Computed values

OFR2 gives Au substituting for Pd in LaPdGa2Al4 (P4/mmm) (1 in 4) a density of states within about 0.4 eV of the Fermi level of 0.226 states/eV per atom.
DFT (LDA) predicts that Y substituting for Pt in Cr3Si-type PtTi3 (substitution level 1/8) has a density of states within about 0.4 eV of the Fermi level of 1.278 states/eV per atom.